First-principles data

formula	system	functional	remark	result
GaAlAs2:S (P-4m2, 6.25% of As sites, [S] = 1.4×10²¹ cm⁻³)	ordered alloy phase, periodic dopants in the neutral charge state, undoped r2SCAN lattice vectors, spin-orbit effects omitted	TASK on r2SCAN geometries	the same calculation in HSE06 missed its lab check	calculated change in the band gap (undoped host with as many electrons in jellium) -0.034 eV
AlAs (F-43m) with Se on 6.25% of the As sites (1.4×10²¹ cm⁻³)	periodic array of neutral dopants, at the undoped r2SCAN lattice, no spin-orbit coupling	TASK on r2SCAN geometries	the same calculation in HSE06 missed its lab check	calculated change in the band gap (undoped host with as many electrons in jellium) -0.101 eV; optical effective mass (undoped host with as many electrons in jellium) 0.408 m_e; unscreened plasma energy (undoped host with as many electrons in jellium) 2.15 eV
P-4m2 GaAlAs2 with 3.4×10²⁰ Mg atoms/cm³ occupying 3.12% of the Ga positions	ordered alloy phase, periodic dopants in the neutral charge state, undoped r2SCAN lattice vectors, spin-orbit effects omitted	r²SCAN	the same calculation in HSE06 missed its lab check	calculated change in the band gap (undoped host with as many holes in jellium) 0.007 eV; rise of the absorption edge (undoped host with as many holes in jellium) 0.173 eV; optical effective mass (undoped host with as many holes in jellium) 0.469 m_e; unscreened plasma energy (undoped host with as many holes in jellium) 1.00 eV
ZnTe (F-43m) with I on 1.56% of the Te sites (2.8×10²⁰ cm⁻³)	periodic array of neutral dopants, at the undoped r2SCAN+rVV10 lattice, no spin-orbit coupling	LAK on r2SCAN geometries	the same calculation in HSE06 missed its lab check	calculated change in the band gap (undoped host with as many electrons in jellium) -0.003 eV
Zn2SnO4 (P4122) with Cl on 6.25% of the O sites (3.1×10²¹ cm⁻³)	periodic array of neutral dopants, site beside 3 Zn and 1 Sn, at the undoped r2SCAN lattice, no spin-orbit coupling	r²SCAN	the same calculation in HSE06 missed its lab check	calculated change in the band gap (undoped host with as many electrons in jellium) -0.042 eV; rise of the absorption edge (undoped host with as many electrons in jellium) 1.892 eV; optical effective mass (undoped host with as many electrons in jellium) 0.585 m_e; unscreened plasma energy (undoped host with as many electrons in jellium) 2.70 eV
MgZnO2 (Pmc2₁) with 6.25% Sb substitution for Mg (1.3×10²¹ cm⁻³)	chemically ordered alloy, neutral supercell dopants, host r2SCAN lattice constants, m site symmetry, SOC neglected	TASK on r2SCAN geometries	the same calculation in HSE06 missed its lab check; another form is close in energy, and other methods may prefer it	calculated change in the band gap (undoped host with as many electrons in jellium) -0.095 eV; rise of the absorption edge (undoped host with as many electrons in jellium) 0.948 eV; optical effective mass (undoped host with as many electrons in jellium) 0.512 m_e; unscreened plasma energy (undoped host with as many electrons in jellium) 1.89 eV
heavily Be-doped 4H-SiC (P6_3mc) with 2.78% substitution on the Si sublattice (1.3×10²¹ cm⁻³)	ordered array of neutral impurities on hexagonal (h) sites, 4 nearest-neighbor C, pure host's r2SCAN lattice, local symmetry 3m, spin-orbit coupling neglected	TASK on r2SCAN geometries	the same calculation in HSE06 missed its lab check; another form is close in energy, and other methods may prefer it	calculated change in the band gap (undoped host with as many holes in jellium) 0.070 eV; optical effective mass (undoped host with as many holes in jellium) 1.08 m_e; unscreened plasma energy (undoped host with as many holes in jellium) 1.85 eV
P-4m2 GaAlAs2 with 3.4×10²⁰ C atoms/cm³ occupying 1.56% of the As positions	ordered alloy phase, periodic dopants in the neutral charge state, undoped r2SCAN lattice vectors, spin-orbit effects omitted	r²SCAN	the same calculation in HSE06 missed its lab check	calculated change in the band gap (undoped host with as many holes in jellium) 0.007 eV; rise of the absorption edge (undoped host with as many holes in jellium) 0.173 eV; optical effective mass (undoped host with as many holes in jellium) 0.469 m_e; unscreened plasma energy (undoped host with as many holes in jellium) 1.00 eV
C-substituted BAs (F-43m, As-site dopant fraction 6.25%, dopant concentration 2.3×10²¹ cm⁻³)	regularly spaced neutral dopants, constrained to the pristine r2SCAN cell, no SO coupling	HSE06 on r2SCAN geometries	this method missed its lab check	calculated change in the band gap (undoped host with as many holes in jellium) -0.035 eV; optical effective mass (undoped host with as many holes in jellium) 0.374 m_e; unscreened plasma energy (undoped host with as many holes in jellium) 2.90 eV
α-phase Ga2O3 (space group R-3c) with 6.25% of the Ga atoms replaced by Sn (2.6×10²¹ cm⁻³)	regularly spaced neutral dopants, constrained to the pristine r2SCAN cell, no SO coupling	r²SCAN	the same calculation in HSE06 missed its lab check	calculated change in the band gap (undoped host with as many electrons in jellium) -0.038 eV; optical effective mass (undoped host with as many electrons in jellium) 0.536 m_e; unscreened plasma energy (undoped host with as many electrons in jellium) 2.58 eV
Cu-substituted ZnTe (F-43m, Zn-site dopant fraction 6.25%, dopant concentration 1.1×10²¹ cm⁻³)	periodically repeated neutral impurity, at the pure host's r2SCAN+rVV10 lattice constants, SOC not included	HSE06 on r2SCAN geometries	this method missed its lab check	calculated change in the band gap (undoped host with as many holes in jellium) -0.010 eV; rise of the absorption edge (undoped host with as many holes in jellium) 0.460 eV; optical effective mass (undoped host with as many holes in jellium) 0.533 m_e; unscreened plasma energy (undoped host with as many holes in jellium) 1.70 eV
GaSb (F-43m) with Si on 1.56% of the Ga sites (2.7×10²⁰ cm⁻³)	periodic array of neutral dopants, at the undoped r2SCAN+rVV10 lattice, no spin-orbit coupling	r²SCAN	the same calculation in HSE06 missed its lab check	calculated change in the band gap (undoped host with as many electrons in jellium) 0.000 eV
N-doped CdTe (F-43m, 9.0×10²⁰ cm⁻³, 6.25% of Te sites substituted)	periodically repeated neutral impurity, at the pure host's r2SCAN+rVV10 lattice constants, SOC not included	r²SCAN	the same calculation in HSE06 missed its lab check	calculated change in the band gap (undoped host with as many holes in jellium) 0.028 eV; rise of the absorption edge (undoped host with as many holes in jellium) 0.413 eV; optical effective mass (undoped host with as many holes in jellium) 0.644 m_e; unscreened plasma energy (undoped host with as many holes in jellium) 1.39 eV
AlP (F-43m) with Se on 6.25% of the P sites (1.5×10²¹ cm⁻³)	periodic array of neutral dopants, at the undoped r2SCAN lattice, no spin-orbit coupling	TASK on r2SCAN geometries	the same calculation in HSE06 missed its lab check	calculated change in the band gap (undoped host with as many electrons in jellium) -0.093 eV; optical effective mass (undoped host with as many electrons in jellium) 0.427 m_e; unscreened plasma energy (undoped host with as many electrons in jellium) 2.22 eV
Zn2SnO4 (P4122) with W on 12.5% of the Zn sites (3.1×10²¹ cm⁻³)	periodic array of neutral dopants, site beside 6 O, at the undoped r2SCAN lattice, site symmetry 2, no spin-orbit coupling	r²SCAN	the same calculation in HSE06 missed its lab check	calculated change in the band gap (undoped host with as many electrons in jellium) -0.042 eV; rise of the absorption edge (undoped host with as many electrons in jellium) 1.892 eV; optical effective mass (undoped host with as many electrons in jellium) 0.585 m_e; unscreened plasma energy (undoped host with as many electrons in jellium) 2.70 eV
MgZnO2 (Pmc2₁) with 12.5% Al substitution for Zn (2.6×10²¹ cm⁻³)	ordered alloy phase, periodic dopants in the neutral charge state, undoped r2SCAN lattice vectors, spin-orbit effects omitted	TASK on r2SCAN geometries	the same calculation in HSE06 missed its lab check	calculated change in the band gap (undoped host with as many electrons in jellium) -0.184 eV; rise of the absorption edge (undoped host with as many electrons in jellium) 1.350 eV; optical effective mass (undoped host with as many electrons in jellium) 0.593 m_e; unscreened plasma energy (undoped host with as many electrons in jellium) 2.48 eV
anatase-phase TiO2 (space group I41/amd) with 3.12% of the O atoms replaced by F (1.8×10²¹ cm⁻³)	regularly spaced neutral dopants, constrained to the pristine r2SCAN cell, no SO coupling	TASK on r2SCAN geometries	the same calculation in HSE06 missed its lab check	calculated change in the band gap (undoped host with as many electrons in jellium) 0.104 eV; optical effective mass (undoped host with as many electrons in jellium) 1.13 m_e; unscreened plasma energy (undoped host with as many electrons in jellium) 1.50 eV
Mg-doped AlSb (F-43m, 2.7×10²⁰ cm⁻³, 1.56% of Al sites substituted)	periodically repeated neutral impurity, at the pure host's r2SCAN+rVV10 lattice constants, SOC not included	LAK on r2SCAN geometries	the same calculation in HSE06 missed its lab check	calculated change in the band gap (undoped host with as many holes in jellium) 0.007 eV; optical effective mass (undoped host with as many holes in jellium) 0.406 m_e; unscreened plasma energy (undoped host with as many holes in jellium) 0.953 eV
diamond (Fd-3m) with As on 0.781% of the C sites (1.4×10²¹ cm⁻³)	periodic array of neutral dopants, at the undoped r2SCAN lattice, no spin-orbit coupling	r²SCAN	the same calculation in HSE06 missed its lab check	calculated change in the band gap (undoped host with as many electrons in jellium) -0.007 eV; optical effective mass (undoped host with as many electrons in jellium) 0.410 m_e; unscreened plasma energy (undoped host with as many electrons in jellium) 2.16 eV
α-Ga2O3 (R-3c) with 1.56 % of the Ga atoms substituted by Si, i.e. 6.5×10²⁰ Si per cm³	regularly spaced neutral dopants, constrained to the pristine r2SCAN cell, no SO coupling	LAK on r2SCAN geometries	the same calculation in HSE06 missed its lab check	calculated change in the band gap (undoped host with as many electrons in jellium) -0.006 eV; optical effective mass (undoped host with as many electrons in jellium) 0.376 m_e; unscreened plasma energy (undoped host with as many electrons in jellium) 1.54 eV
Mg-doped AlAs (F-43m, 6.8×10²⁰ cm⁻³, 3.12% of Al sites substituted)	regularly spaced neutral dopants, constrained to the pristine r2SCAN cell, no SO coupling	LAK on r2SCAN geometries	the same calculation in HSE06 missed its lab check	calculated change in the band gap (undoped host with as many holes in jellium) 0.021 eV; optical effective mass (undoped host with as many holes in jellium) 0.571 m_e; unscreened plasma energy (undoped host with as many holes in jellium) 1.28 eV
InN (P63mc) with S on 6.25% of the N sites (2.0×10²¹ cm⁻³)	periodic array of neutral dopants, at the undoped r2SCAN lattice, no spin-orbit coupling	LAK on r2SCAN geometries	the same calculation in HSE06 missed its lab check	calculated change in the band gap (undoped host with as many electrons in jellium) -0.041 eV; rise of the absorption edge (undoped host with as many electrons in jellium) 2.250 eV; optical effective mass (undoped host with as many electrons in jellium) 0.556 m_e; unscreened plasma energy (undoped host with as many electrons in jellium) 2.23 eV
Sb-doped 2H-WSe2 (P63/mmc, 6.25% of Se sites substituted, 2.0×10²¹ cm⁻³)	layered bulk, neutral dopants in a periodic supercell, undoped r2SCAN+rVV10 lattice parameters, without SOC	HSE06 on r2SCAN+rVV10 geometries	this method missed its lab check	calculated change in the band gap (undoped host with as many holes in jellium) -0.036 eV
InN in the P63mc structure containing 8.9×10²⁰ oxygen impurities per cubic centimeter on 2.78% of the nitrogen lattice positions	regularly spaced neutral dopants, constrained to the pristine r2SCAN cell, no SO coupling	HSE06 on r2SCAN geometries	this method missed its lab check	calculated change in the band gap (undoped host with as many electrons in jellium) -0.088 eV; rise of the absorption edge (undoped host with as many electrons in jellium) 1.678 eV; optical effective mass (undoped host with as many electrons in jellium) 0.381 m_e; unscreened plasma energy (undoped host with as many electrons in jellium) 1.80 eV